DFT results

| compound | symmetry | functional | formation energy from the elements [eV atom⁻¹] |
|---|---|---|---|
| Sn3Ni2RhSc3 | P-62m | r²SCAN | -0.74 |
| AlGa2NAs2 | Cm | GGA-PBEsol | -0.34 |